Computed values

r²SCAN gives trigonal Li2NbN2F in #164 an E_form of -1.77 eV per atom.

r²SCAN+U predicts that tetragonal ScTiOsO6 in #102 has a ρ_calc of 6.29 g/cm3 and an energy above the lowest-energy combination of other phases of 8 meV per atom.